{"formula": "Na₂Si₃O₇·H₂O", "sg": "P2₁/c, #14", "xc": "r2SCAN", "Pugh ratio (K/G)": 1.44, "longitudinal elastic wave velocity (vl) [km/s]": 5.89, "vt [km/s]": 3.53, "average acoustic velocity [km/s]": 3.91, "Debye temperature [K]": 504, "glass limit of κ_lat [W/mK]": 1.4}
{"formula": "Cu₂La₅Zn", "sg": "I4/mcm, #140", "xc": "r2SCAN", "remark": "metallic, and in good metals electrons carry most of the heat", "Pugh ratio (K/G)": 2.76, "longitudinal elastic wave velocity (vl) [km/s]": 2.97, "vt [km/s]": 1.47, "average acoustic velocity [km/s]": 1.65, "Debye temperature [K]": 162, "glass limit of κ_lat [W/mK]": 0.36}
{"formula": "AsP₂Sn₃", "sg": "I4/mmm, #139", "xc": "r2SCAN", "remark": "metallic, and in good metals electrons carry most of the heat", "Pugh ratio (K/G)": 1.67, "longitudinal elastic wave velocity (vl) [km/s]": 4.78, "vt [km/s]": 2.76, "average acoustic velocity [km/s]": 3.06, "Debye temperature [K]": 324, "glass limit of κ_lat [W/mK]": 0.73}
{"formula": "Cu₈P₄Sr", "sg": "I4/m, #87", "xc": "r2SCAN", "remark": "metallic, and in good metals electrons carry most of the heat", "Pugh ratio (K/G)": 3.06, "longitudinal elastic wave velocity (vl) [km/s]": 4.84, "vt [km/s]": 2.31, "average acoustic velocity [km/s]": 2.60, "Debye temperature [K]": 315, "glass limit of κ_lat [W/mK]": 0.87}
{"formula": "LaZn2InAl", "sg": "I-4m2", "xc": "r2SCAN", "remark": "metallic, and in good metals electrons carry most of the heat", "Pugh ratio (K/G)": 1.51, "longitudinal elastic wave velocity (vl) [km/s]": 4.68, "vt [km/s]": 2.78, "average acoustic velocity [km/s]": 3.07, "Debye temperature [K]": 331, "glass limit of κ_lat [W/mK]": 0.74}
{"formula": "SrAlGe3", "sg": "I4mm", "xc": "r2SCAN", "remark": "metallic, and in good metals electrons carry most of the heat", "Pugh ratio (K/G)": 2.85, "longitudinal elastic wave velocity (vl) [km/s]": 4.30, "vt [km/s]": 2.10, "average acoustic velocity [km/s]": 2.36, "Debye temperature [K]": 250, "glass limit of κ_lat [W/mK]": 0.60}
{"formula": "V3C", "sg": "Pmmn", "xc": "r2SCAN", "remark": "metallic, and in good metals electrons carry most of the heat", "Pugh ratio (K/G)": 2.00, "longitudinal elastic wave velocity (vl) [km/s]": 7.85, "vt [km/s]": 4.30, "average acoustic velocity [km/s]": 4.79, "Debye temperature [K]": 632, "glass limit of κ_lat [W/mK]": 1.8}
{"formula": "K3B6O10Br", "sg": "R3m", "xc": "r2SCAN", "Pugh ratio (K/G)": 1.56, "longitudinal elastic wave velocity (vl) [km/s]": 6.34, "vt [km/s]": 3.73, "average acoustic velocity [km/s]": 4.13, "Debye temperature [K]": 522, "glass limit of κ_lat [W/mK]": 1.4}
{"formula": "Ag₄Au₃", "sg": "Immm, #71", "xc": "r2SCAN", "remark": "metallic, and in good metals electrons carry most of the heat", "Pugh ratio (K/G)": 4.22, "longitudinal elastic wave velocity (vl) [km/s]": 3.42, "vt [km/s]": 1.45, "average acoustic velocity [km/s]": 1.64, "Debye temperature [K]": 188, "glass limit of κ_lat [W/mK]": 0.52}
{"formula": "AgCu₂F₈", "sg": "P2₁/c, #14", "xc": "r2SCAN", "Pugh ratio (K/G)": 2.37, "longitudinal elastic wave velocity (vl) [km/s]": 3.25, "vt [km/s]": 1.69, "average acoustic velocity [km/s]": 1.89, "Debye temperature [K]": 243, "glass limit of κ_lat [W/mK]": 0.69}
{"formula": "FeLa₂Si₃", "sg": "Fmmm, #69", "xc": "r2SCAN", "remark": "metallic, and in good metals electrons carry most of the heat", "Pugh ratio (K/G)": 1.36, "longitudinal elastic wave velocity (vl) [km/s]": 5.75, "vt [km/s]": 3.50, "average acoustic velocity [km/s]": 3.87, "Debye temperature [K]": 412, "glass limit of κ_lat [W/mK]": 0.91}
{"formula": "Zr2FePtSb2", "sg": "I-42d", "xc": "r2SCAN", "Pugh ratio (K/G)": 2.02, "longitudinal elastic wave velocity (vl) [km/s]": 5.11, "vt [km/s]": 2.79, "average acoustic velocity [km/s]": 3.11, "Debye temperature [K]": 340, "glass limit of κ_lat [W/mK]": 0.80}
{"formula": "Tm2In", "sg": "P63/mmc", "xc": "r2SCAN", "remark": "metallic, and in good metals electrons carry most of the heat", "Pugh ratio (K/G)": 1.89, "longitudinal elastic wave velocity (vl) [km/s]": 3.35, "vt [km/s]": 1.86, "average acoustic velocity [km/s]": 2.08, "Debye temperature [K]": 207, "glass limit of κ_lat [W/mK]": 0.44}
{"formula": "F₆OPb₂V", "sg": "C2/c, #15", "xc": "r2SCAN+U", "Pugh ratio (K/G)": 2.71, "longitudinal elastic wave velocity (vl) [km/s]": 3.40, "vt [km/s]": 1.69, "average acoustic velocity [km/s]": 1.90, "Debye temperature [K]": 231, "glass limit of κ_lat [W/mK]": 0.63}
{"formula": "Ca₄F₁₀Mg", "sg": "I4/m, #87", "xc": "r2SCAN", "Pugh ratio (K/G)": 3.50, "longitudinal elastic wave velocity (vl) [km/s]": 6.30, "vt [km/s]": 2.87, "average acoustic velocity [km/s]": 3.23, "Debye temperature [K]": 412, "glass limit of κ_lat [W/mK]": 1.2}
{"formula": "Ba₂CeCu₂Te₅", "sg": "C2/m, #12", "xc": "r2SCAN+rVV10", "remark": "metallic, and in good metals electrons carry most of the heat", "Pugh ratio (K/G)": 2.03, "longitudinal elastic wave velocity (vl) [km/s]": 3.24, "vt [km/s]": 1.76, "average acoustic velocity [km/s]": 1.97, "Debye temperature [K]": 186, "glass limit of κ_lat [W/mK]": 0.38}
{"formula": "Ag₂CaIn", "sg": "Fm3̄m, #225", "xc": "r2SCAN", "remark": "metallic, and in good metals electrons carry most of the heat", "Pugh ratio (K/G)": 3.17, "longitudinal elastic wave velocity (vl) [km/s]": 3.50, "vt [km/s]": 1.65, "average acoustic velocity [km/s]": 1.85, "Debye temperature [K]": 199, "glass limit of κ_lat [W/mK]": 0.49}
{"formula": "CHf₅N₄", "sg": "I4/m, #87", "xc": "r2SCAN", "remark": "metallic, and in good metals electrons carry most of the heat", "Pugh ratio (K/G)": 1.53, "longitudinal elastic wave velocity (vl) [km/s]": 6.15, "vt [km/s]": 3.63, "average acoustic velocity [km/s]": 4.03, "Debye temperature [K]": 527, "glass limit of κ_lat [W/mK]": 1.4}
{"formula": "C₂ErFe", "sg": "Amm2, #38", "xc": "r2SCAN", "remark": "metallic, and in good metals electrons carry most of the heat", "Pugh ratio (K/G)": 1.68, "longitudinal elastic wave velocity (vl) [km/s]": 5.83, "vt [km/s]": 3.36, "average acoustic velocity [km/s]": 3.73, "Debye temperature [K]": 486, "glass limit of κ_lat [W/mK]": 1.3}
{"formula": "Au₄CaMg₂Sr", "sg": "R3̄m, #166", "xc": "r2SCAN", "remark": "metallic, and in good metals electrons carry most of the heat", "Pugh ratio (K/G)": 2.20, "longitudinal elastic wave velocity (vl) [km/s]": 3.10, "vt [km/s]": 1.65, "average acoustic velocity [km/s]": 1.85, "Debye temperature [K]": 192, "glass limit of κ_lat [W/mK]": 0.43}
{"formula": "Ag₄La₅Mg", "sg": "P4/mmm, #123", "xc": "r2SCAN", "remark": "metallic, and in good metals electrons carry most of the heat", "Pugh ratio (K/G)": 2.93, "longitudinal elastic wave velocity (vl) [km/s]": 3.26, "vt [km/s]": 1.58, "average acoustic velocity [km/s]": 1.77, "Debye temperature [K]": 173, "glass limit of κ_lat [W/mK]": 0.38}
{"formula": "CuCr4S8", "sg": "F-43m", "xc": "r2SCAN", "remark": "metallic, and in good metals electrons carry most of the heat", "Pugh ratio (K/G)": 1.93, "longitudinal elastic wave velocity (vl) [km/s]": 5.56, "vt [km/s]": 3.08, "average acoustic velocity [km/s]": 3.43, "Debye temperature [K]": 393, "glass limit of κ_lat [W/mK]": 0.96}
{"formula": "P₂S₃Sc₆Zn", "sg": "C2/m, #12", "xc": "r2SCAN", "remark": "metallic, and in good metals electrons carry most of the heat", "Pugh ratio (K/G)": 1.78, "longitudinal elastic wave velocity (vl) [km/s]": 6.70, "vt [km/s]": 3.79, "average acoustic velocity [km/s]": 4.22, "Debye temperature [K]": 475, "glass limit of κ_lat [W/mK]": 1.1}
{"formula": "defect chalcopyrite CdGa2S4", "sg": "I-4", "xc": "r2SCAN", "Pugh ratio (K/G)": 1.88, "longitudinal elastic wave velocity (vl) [km/s]": 4.35, "vt [km/s]": 2.43, "average acoustic velocity [km/s]": 2.70, "Debye temperature [K]": 283, "glass limit of κ_lat [W/mK]": 0.64, "measured": "CdGa2S4 (phase not stated): Debye temperature 373 K (80 K, calorimetric, effective value from heat capacity at the stated temperature)"}
{"formula": "Ag₂GaSr₆", "sg": "Fmmm, #69", "xc": "r2SCAN", "remark": "metallic, and in good metals electrons carry most of the heat", "Pugh ratio (K/G)": 1.55, "longitudinal elastic wave velocity (vl) [km/s]": 3.14, "vt [km/s]": 1.85, "average acoustic velocity [km/s]": 2.05, "Debye temperature [K]": 182, "glass limit of κ_lat [W/mK]": 0.34}
{"formula": "CoPb₃Zr₅", "sg": "P6₃/mcm, #193", "xc": "r2SCAN", "remark": "metallic, and in good metals electrons carry most of the heat", "Pugh ratio (K/G)": 1.83, "longitudinal elastic wave velocity (vl) [km/s]": 4.36, "vt [km/s]": 2.45, "average acoustic velocity [km/s]": 2.73, "Debye temperature [K]": 291, "glass limit of κ_lat [W/mK]": 0.66}
{"formula": "CuGd₂O₄", "sg": "I4/mmm, #139", "xc": "r2SCAN", "Pugh ratio (K/G)": 2.30, "longitudinal elastic wave velocity (vl) [km/s]": 5.49, "vt [km/s]": 2.88, "average acoustic velocity [km/s]": 3.22, "Debye temperature [K]": 411, "glass limit of κ_lat [W/mK]": 1.1}
{"formula": "Al₁₂Ca₂Ir₇", "sg": "P6̄, #174", "xc": "r2SCAN", "remark": "metallic, and in good metals electrons carry most of the heat", "Pugh ratio (K/G)": 2.93, "longitudinal elastic wave velocity (vl) [km/s]": 4.94, "vt [km/s]": 2.39, "average acoustic velocity [km/s]": 2.69, "Debye temperature [K]": 316, "glass limit of κ_lat [W/mK]": 0.84}
{"formula": "Mn₂RuV₃", "sg": "P4/mmm, #123", "xc": "r2SCAN", "remark": "metallic, and in good metals electrons carry most of the heat", "Pugh ratio (K/G)": 1.25, "longitudinal elastic wave velocity (vl) [km/s]": 5.68, "vt [km/s]": 3.53, "average acoustic velocity [km/s]": 3.89, "Debye temperature [K]": 488, "glass limit of κ_lat [W/mK]": 1.3}
{"formula": "Hf₂P", "sg": "Pnnm, #58", "xc": "r2SCAN", "remark": "metallic, and in good metals electrons carry most of the heat", "Pugh ratio (K/G)": 1.84, "longitudinal elastic wave velocity (vl) [km/s]": 4.77, "vt [km/s]": 2.68, "average acoustic velocity [km/s]": 2.98, "Debye temperature [K]": 336, "glass limit of κ_lat [W/mK]": 0.81}
{"formula": "Au₂BaIn₂", "sg": "I4/mmm, #139", "xc": "r2SCAN", "remark": "metallic, and in good metals electrons carry most of the heat", "Pugh ratio (K/G)": 2.99, "longitudinal elastic wave velocity (vl) [km/s]": 3.02, "vt [km/s]": 1.45, "average acoustic velocity [km/s]": 1.63, "Debye temperature [K]": 164, "glass limit of κ_lat [W/mK]": 0.37}
{"formula": "C₁₂H₈CdN₂O₄S", "sg": "P4̄2₁m, #113", "xc": "r2SCAN+rVV10", "Pugh ratio (K/G)": 3.40, "longitudinal elastic wave velocity (vl) [km/s]": 5.16, "vt [km/s]": 2.37, "average acoustic velocity [km/s]": 2.67, "Debye temperature [K]": 347, "glass limit of κ_lat [W/mK]": 1.0}